Computed values

O vacancy in amorphous In–Ga–Zn–O with a cation ratio In:Ga:Zn of 3:1:1, sample #6, 168 atoms by HSE06 + transition-state theory with r2SCAN prefactors (remark: a learned potential made the glass; not checked against measurements) → log10 of the defect's diffusivity in cm²/s (at 300 °C, Fermi level at the conduction band minimum, with trapping at charge 0) -14.9, log10 of the defect's diffusivity in cm²/s (at 400 °C, Fermi level at the conduction band minimum, with trapping at charge 0) -12.7
Ru_Si defect in the topmost plane of the Si-terminated (10-12) surface of NbSi<sub>2</sub>, off-site relaxation of Ru by RPBE on rescaled rev-vdW-DF2 geometries (remark: the same calculation in rev-vdW-DF2 missed its lab check on pure metals) → substitution energy (Ru taken from solid Ru, Si returned to solid Si) 1.68 eV, segregation energy (from the like site 4.1 Å deep, negative if this site is favored) -0.10 eV
gas-phase dissociative ionization e⁻ + MoCl5(NHMe2) → MoCl5⁺ + HNMe2 + 2 e⁻ by ωB97M-V//ωB97X-D3(BJ) (remark: not checked against measurements; far from the other functionals) → thermochemical threshold energy at 0 K 10.65 eV
isolated neutral Sn–Cs diatomic system, lowest electronic state found, interaction energy divided by the bare nuclear Coulomb repulsion by scalar-relativistic r2SCAN (remark: not checked against measurements) → screening function (1.4 Å apart) 0.00243, screening function (1.5 Å apart) 0.00184, screening function (1.6 Å apart) 0.00139, screening function (1.8 Å apart) 0.000780, screening function (2 Å apart) 0.000421, screening function (2.2 Å apart) 0.000213